{"formula": "orthorhombic Y2NiGe6", "sg": "Cmmm", "xc": "r2SCAN", "hyperbolic window width [eV]": 0.00, "average imaginary part of the interband relative permittivity (800–2500 nm)": 31}
{"formula": "Cu3Au2Ga", "sg": "Cmmm", "xc": "r2SCAN", "gallium electric field gradient (Vzz) [×10²¹ V/m²]": 0.29, "EFG asymmetry (Ga)": 0.43, "magnitude of e²qQ/h at the Ga site [MHz]": 1.19, "highest nuclear quadrupole resonance frequency of gallium [MHz]": 0.612}
{"formula": "orthorhombic LiAm2O3", "sg": "Immm", "xc": "r2SCAN", "first-neighbor distance r(Li–O) [Å]": 1.87, "first-neighbor distance r(Am–O) [Å]": 2.41}
{"formula": "monoclinic V3O5F3", "sg": "Cc", "xc": "r2SCAN+U", "Curie temperature [K]": 38, "magnetic ordering temperature in the mean-field approximation [K]": 180, "Curie-Weiss temperature θCW [K]": 130, "magnon energy bandwidth [meV]": 185, "spin-wave stiffness constant D [meV Å²]": 35, "magnetic exchange stiffness (Aex) [pJ/m]": 0.23}
{"formula": "TiAgZn", "sg": "P4/nmm", "xc": "r2SCAN", "compression modulus [GPa]": 109}
{"formula": "Sc2O3", "sg": "Pna21", "xc": "r2SCAN", "electron effective mass along a [mₑ]": 3.4, "electron m* (∥ b) [mₑ]": 15, "me* along c [mₑ]": 16}
{"formula": "monoclinic BaCuSnAs2", "sg": "C2/m", "xc": "r2SCAN+rVV10", "ε2 at 0.5 eV excluding the intraband (Drude) term": 31, "ε2 at 0.75 eV excluding the intraband (Drude) term": 14, "ε2 at 1 eV excluding the intraband (Drude) term": 8.6, "ε2 at 1.25 eV excluding the intraband (Drude) term": 9.1, "ε2 at 1.5 eV excluding the intraband (Drude) term": 6.2, "ε2 at 2 eV excluding the intraband (Drude) term": 13}
{"formula": "monoclinic Cs2Sr3I8", "sg": "C2/m", "xc": "r2SCAN+rVV10", "Cs 5p orbital occupancy per atom": 6.0, "VBM-referenced center of mass of the occupied Cs 5p partial DOS [eV]": -6.98, "I 5p orbital occupancy per atom": 5.8, "VBM-referenced center of mass of the occupied I 5p partial DOS [eV]": -0.82}
{"formula": "C10H16O5", "sg": "P-1", "xc": "HSE06", "calculated band gap Eg [eV]": 5.81}
{"formula": "MgZr2", "sg": "I4/mmm", "xc": "r2SCAN", "real dielectric function ε1(633 nm)": -2.5, "imaginary dielectric function ε2(633 nm)": 23}
{"formula": "tetragonal SbOF3", "sg": "P42/mnm", "xc": "HSE06", "calculated smallest direct band-gap energy Eg,dir [eV]": 4.39, "calculated band gap including spin-orbit coupling [eV]": 4.16, "calculated direct gap Eg,dir with spin-orbit coupling included [eV]": 4.39}
{"formula": "monoclinic Rb2CeCu2Se4", "sg": "C2/m", "xc": "r2SCAN with spin–orbit coupling", "hole-band spin splitting [meV]": 0.00, "valence-band spin-splitting constant [eV Å]": 0.00, "conduction-band spin splitting [meV]": 0.00, "SOC-induced spin-splitting parameter α (conduction band) [eV Å]": 0.00}
{"formula": "triclinic AuZn6Ga", "sg": "P-1", "xc": "r2SCAN", "electronic density of states at the Fermi level N(EF) [per eV per atom]": 0.24}
{"formula": "Na2PbI4", "sg": "Cmmm", "xc": "r2SCAN+rVV10", "B/G": 1.72, "vl [km/s]": 2.31, "transverse wave speed cT [km/s]": 1.32, "mean sound velocity vm [km/s]": 1.47, "T_Debye [K]": 131, "κph,min [W/m·K]": 0.25}
{"formula": "Ho6Mn23", "sg": "Fm-3m", "xc": "r2SCAN", "real dielectric function ε1(633 nm)": -0.06, "imaginary dielectric function ε2(633 nm)": 22}
{"formula": "cubic RaSrHfSnO6", "sg": "F-43m", "xc": "r2SCAN", "Hf 5d orbital occupancy per atom": 1.8, "VBM-referenced center of mass of the occupied Hf 5d partial DOS [eV]": -2.78, "Sn 5s orbital occupancy per atom": 0.6, "VBM-referenced center of mass of the occupied Sn 5s partial DOS [eV]": -6.27, "Sn 5p orbital occupancy per atom": 0.9, "VBM-referenced center of mass of the occupied Sn 5p partial DOS [eV]": -3.74}
{"formula": "monoclinic Co3(AsO4)2·8H2O", "sg": "C2/m", "xc": "r2SCAN+U+rVV10", "Co 3d orbital occupancy per atom": 7.2, "VBM-referenced center of mass of the occupied Co 3d partial DOS [eV]": -2.29, "H 1s orbital occupancy per atom": 0.4, "VBM-referenced center of mass of the occupied H 1s partial DOS [eV]": -7.93, "As 4s orbital occupancy per atom": 0.5, "VBM-referenced center of mass of the occupied As 4s partial DOS [eV]": -9.29}
{"formula": "CuAl2CrTi2S8", "sg": "Cm", "xc": "r2SCAN", "B/G": 2.07, "vl [km/s]": 6.75, "transverse wave speed cT [km/s]": 3.66, "mean sound velocity vm [km/s]": 4.08, "T_Debye [K]": 464, "κph,min [W/m·K]": 1.1}
{"formula": "monoclinic Ba3Ca2Au4", "sg": "C2/m", "xc": "r2SCAN", "crystallographic density Dx [g/cm³]": 7.19}
{"formula": "CaCu5-type NdIr5", "xc": "r2SCAN", "(ρλ)_max (worst transport axis) [×10⁻¹⁶ Ω m²]": 9.06}
{"formula": "monoclinic Tl3LaEr2Te6", "sg": "C2/m", "xc": "r2SCAN+rVV10", "electron effective mass along a [mₑ]": 0.41, "electron m* (∥ b) [mₑ]": 0.69, "out-of-plane (⊥ ab) electron effective mass m* [mₑ]": 2.4}
{"formula": "tetragonal InSb3", "sg": "P4/nmm", "xc": "r2SCAN+rVV10", "In 5s orbital occupancy per atom": 1.3, "occupied In 5s band centre relative to EF [eV]": -5.26, "In 5p orbital occupancy per atom": 1.8, "Sb 5s orbital occupancy per atom": 1.7, "occupied Sb 5s band centre relative to EF [eV]": -9.11, "Sb 5p orbital occupancy per atom": 3.2}
{"formula": "orthorhombic CaMg2WN4", "sg": "Pmn21", "xc": "r2SCAN shifted to the HSE06 gap", "photon energy hν at the 1 per micron onset of direct absorption [eV]": 4.72, "calculated E_onset − Eg [eV]": 0.33, "photon energy hν at the 10 per micron onset of direct absorption [eV]": 4.82, "absorption coefficient at 589 nm from direct transitions [per μm]": 0.00, "ideal solar cell efficiency η (thickness L = 0.5 μm, direct absorption) [%]": 0.0}
{"formula": "Cs2Bi2PaS6", "sg": "C2/m", "xc": "HSE06", "calculated band gap Eg [eV]": 2.03}
{"formula": "monoclinic NaLi6IrO6", "sg": "C2/m", "xc": "HSE06", "calculated smallest direct band-gap energy Eg,dir [eV]": 1.74}
{"formula": "tetragonal cesium monosilicide", "sg": "I41/acd", "xc": "HSE06", "calculated band gap Eg [eV]": 1.75}
{"formula": "triclinic Pb2Se5", "sg": "P1", "xc": "r2SCAN+rVV10", "single-crystal elastic constant C44 [GPa]": 14.3, "single-crystal elastic constant C55 [GPa]": 12.3, "single-crystal elastic constant C66 [GPa]": 14.2, "single-crystal elastic constant C14 [GPa]": 3.4, "single-crystal elastic constant C15 [GPa]": -3.1, "single-crystal elastic constant C16 [GPa]": 0.1}
{"formula": "monoclinic Ni8ZnSi2", "sg": "C2/m", "xc": "r2SCAN", "hyperbolic window width [eV]": 0.00, "average imaginary part of the interband relative permittivity (800–2500 nm)": 43}
{"formula": "ZrNi2Zn3", "sg": "P6/mmm", "xc": "r2SCAN", "remark": "metallic, and in good metals electrons carry most of the heat", "electron thermal conductivity ke at 300 K (WF law) [W/m·K]": 24, "B/G": 2.21, "vl [km/s]": 5.45, "transverse wave speed cT [km/s]": 2.90, "mean sound velocity vm [km/s]": 3.24, "T_Debye [K]": 400, "κph,min [W/m·K]": 1.1}
{"formula": "tetragonal Fe2Ni9Sn", "sg": "P4/mmm", "xc": "r2SCAN", "magnetization [T]": 0.97, "spin polarisation at the Fermi level [%]": -54}
{"formula": "monoclinic Tl2SbBr5", "sg": "C2", "xc": "HSE06", "calculated band gap Eg [eV]": 2.00}
{"formula": "rhombohedral LuZn3GaO6", "sg": "R3m", "xc": "r2SCAN", "first-neighbor distance r(Ga–O) [Å]": 1.92, "first-neighbor distance r(Zn–O) [Å]": 1.95, "first-neighbor distance r(Lu–O) [Å]": 2.21}